DFT results

With DFT (r2SCAN), we obtain for Cr2Co (space group Fd-3m) a formation energy from the elements of 0.56 eV per atom.

Calculations on VTaC (space group P2_1/m) with vdW-DF2 yield a formation energy from the elements of -0.46 eV per atom.

With MACE-MPA-0 (machine-learned potential), we obtain for HgMg3STe3 (space group Amm2) a formation energy from the elements of -0.76 eV per atom.

Calculations on SnGe2Si2 (space group Imm2) with PET-MAD-S 1.6 (machine-learned potential) yield a formation energy from the elements of 0.08 eV per atom.

With PET-OMat-S (machine-learned potential), we obtain for Mo4Pt3Rh (space group Cmm2) a formation energy from the elements of -0.32 eV per atom.

Calculations on Sr2MgSe3 (space group P-3m1) with DFT (r2SCAN) yield a formation energy from the elements of -2.02 eV per atom.

With r2SCAN+rVV10, we obtain for CGe2Si2 (space group R3m) a formation energy from the elements of 0.39 eV per atom.

With MACE-MPA-0 (machine-learned potential), we obtain for Sc3PdN (space group I4/mcm) a formation energy from the elements of -1.14 eV per atom.